GGA-PBE gives Tb₆Co₂Ga intermetallic [#71] a cell length a of 9.286 Å, a unit-cell parameter b of 9.605 Å and a c-axis length of 9.878 Å.
GGA-PBE gives CeZr₃ intermetallic [#221] a cell length a of 4.605 Å, a density of 7.034 g/cm^3 and an average nearest-neighbor distance of 3.256 Å.
GGA-PBEsol predicts that Pt₂SbAs [#187] (+2% biaxial strain in the (0001) plane) has a cell length a of 4.114 Å, a c-axis length of 5.364 Å, a density of 12.40 g/cm^3, an average nearest-neighbor distance of 2.680 Å, a d_min(As–first shell) of 2.715 Å and a maximum first-shell bond length around arsenic of 2.715 Å.
GGA-PBE predicts that Nb₂SiC [#123] has a cell length a of 3.420 Å, a c-axis length of 4.847 Å, a density of 6.616 g/cm^3, an average nearest-neighbor distance of 2.418 Å, a d_min(Nb–first shell) of 2.418 Å and a maximum first-shell bond length around niobium of 2.424 Å.